Simulation summary

AlLuMgO₄ (R3m), neutral O-site vacancy (next to 1 Al), 28-atom cell, from the pure elements by HSE (remark: doubtful: it includes the strain energy of another functional's geometry) → E_form 6.73 eV
AgPdBaSb₂ (P4/nmm), neutral Ba-site vacancy, 30-atom cell, from the pure elements by MACE-MPA-0 (machine-learned potential) → E_form 3.62 eV
GaGeSb (P-3m1), neutral Ge vacancy, 24-atom cell, from the pure elements by MS-B86bl (remark: doubtful: it includes the strain energy of another functional's geometry) → E_form 1.73 eV
Zn₅Ag (P6̄2m), neutral antisite Zn on the Ag sublattice, 36-atom cell, Zn-rich by GGA-PBEsol → E_form 0.16 eV
Ru₂NaRb₃O₈ (P3̄m1), neutral O-site vacancy (2-fold site), 42-atom cell, from the pure elements by r²SCAN → E_form 2.21 eV
Sn₂Hf₂S₅Se₃ (P3m1), neutral interstitial Hf, 48-atom cell, from the pure elements by rVV10 (remark: doubtful) → E_form -0.98 eV
antimony phosphide (R3m), neutral Sb-site vacancy, 32-atom cell, Sb-rich by r2SCAN+D3(BJ)-ATM (remark: doubtful) → E_form 1.80 eV
zinc telluride (P3̄m1), neutral interstitial Zn, 36-atom cell, Zn-rich by HSE06+D3(BJ) (remark: doubtful: it includes the strain energy of another functional's geometry) → E_form 1.52 eV
Pd₃IrNb₄Si₄ (Pm), neutral Si-site vacancy (site 4 of 4), 24-atom cell, from the pure elements by DFT-LDA (remark: doubtful: it includes the strain energy of another functional's geometry) → E_form 3.63 eV
Al₆Cu₂Mo (P3̄m1), neutral antisite Mo on the Al sublattice (4-fold site), 36-atom cell, from the pure elements by GGA-PBEsol (remark: doubtful: the cell's symmetry or starting geometry may have kept it from a lower structure) → E_form 1.97 eV
NbMo3As6 (Cm), neutral Mo vacancy (next to 6 As, 3 Mo and 2 Nb), 30-atom cell, from the pure elements by r2SCAN+D3(BJ)-ATM → E_form 2.64 eV
AlCuPtIr (F4̄3m), neutral Ir-site vacancy, 32-atom cell, from the pure elements by BEEF-vdW → E_form 0.66 eV